r2SCAN predicts that Sn2HfO6 in No. 47 has a magnetic moment per atom of 0.0 μB/atom.
r2SCAN predicts that Co2TiScSi2 in No. 11 has a magnetic moment per atom of 0.0 μB/atom.
r2SCAN gives RhLa2O4 in No. 139 a magnetic moment per atom of 0.0 μB/atom.
r2SCAN gives Ti4SiN2 in No. 63 a magnetic moment per atom of 0.0 μB/atom.
r2SCAN predicts that ZnCuNiLiSb2 in No. 24 has a magnetic moment per atom of 0.0 μB/atom.
r2SCAN predicts that Zn2Rh4Hf in No. 65 has a magnetic moment per atom of 0.0 μB/atom.
r2SCAN+rVV10 predicts that CuZn2AlTe4 in I-42m has a magnetic moment per atom of 0.0 μB/atom.
r2SCAN gives TiCo6Ge6 in P6/mmm (remark: the magnetic order is undecided) a magnetic moment per atom of 0.1 μB/atom.
r2SCAN predicts that SnZr3B5 in No. 164 has a magnetic moment per atom of 0.0 μB/atom.
r2SCAN+rVV10 predicts that Sc6Ge7Br in No. 59 has a magnetic moment per atom of 0.0 μB/atom.
SCAN predicts that Bi8Sr7O24 in No. 1 has a magnetic moment per atom of 0.0 μB/atom.
r2SCAN gives Ti9Pt7N2 in Pm-3m (remark: the magnetic order is undecided) a magnetic moment per atom of 0.0 μB/atom.
r2SCAN predicts that TaMo4 in I4/mmm has a magnetic moment per atom of 0.0 μB/atom.
r2SCAN predicts that Mo3W10TaAs in No. 129 has a magnetic moment per atom of 0.0 μB/atom.
r2SCANh predicts that Cd6Mg24AgTlO32 in No. 8 has a magnetic moment per atom of 0.0 μB/atom.
r2SCANh predicts that Sn8PdZn15O32 in No. 35 (remark: the magnetic order is undecided) has a magnetic moment per atom of 0.0 μB/atom.